the gas-phase dissociation SiMe(OH)⁻ → Si(OH)⁻ + CH3 was studied in ωB97M-V//ωB97X-D3(BJ) (remark: not checked against measurements; more diffuse functions might bind the anion more; the ion is at best metastable), where its dissociation energy at 0 K equals 2.84 eV. Within optB88-vdW//r2SCAN+rVV10, an inhibitor layer of butylphosphonic acid (bound by BuPO3H2 + OH* → PC4H10O3* + H2O) on amorphous SiO2 with 4.1×10¹⁴ OH/cm² (slab cell with a surface area of 1.45 nm²) (remark: r2SCAN+rVV10 missed its lab check on layers' densities and losses; one patch of a glass that a learned potential made; the reference surface relaxed to a lower form; the slab has a lower form) is found to have a reaction energy per added molecule (from 0 to 0.7 per nm²) of -1.00 eV, a reaction energy per added molecule (from 0.7 to 1.4 per nm²) of -0.84 eV, a reaction energy per added molecule (from 1.4 to 2.1 per nm²) of -0.59 eV, a reaction energy per added molecule (from 2.1 to 2.8 per nm²) of -1.08 eV, a reaction energy per added molecule (from 2.8 to 3.4 per nm²) of -0.83 eV and a reaction energy per added molecule (from 3.4 to 4.1 per nm²) of 0.14 eV.